We ran r2SCAN on wurtzite-structure AlN containing 25 at.% strontium and 25 at.% tin relative to total cations (stress-free, Al₂₄Sr₁₂Sn₁₂N₄₈ SQS supercell, one configuration) (remark: the same calculation in r2SCAN+rVV10 missed its lab check; the gap is narrow, which makes responses unsure) and found that its electromechanical coupling kt² is 6.6 %.

We ran r2SCAN on wurtzite-structure GaN containing 12.5 at.% zinc and 12.5 at.% germanium relative to total cations (stress-free, Ga₃₆Zn₆Ge₆N₄₈ SQS supercell, one configuration) (remark: not checked against measurements) and found that its electromechanical coupling kt² is 1.1 %.

When wurtzite GaN with Sr on 16.7% of the cation sites and Sn on 16.7% of the cation sites (stress-free, one quasi-random Ga32Sr8Sn8N48 cell) is calculated with r2SCAN+rVV10 (remark: not checked against measurements; the gap is narrow, which makes responses unsure; linear only in small strains; functionals disagree widely), the electromechanical coupling kt² is 0.3 %.